Simulation summary

When a neutral Sc vacancy in Sc$_4$Os$_7$Ge$_6$ (space group Im$\bar{3}$m) (34-atom supercell, elemental reference states) is calculated with GGA-PBEsol, the formation energy E$_f$ is 4.44 eV.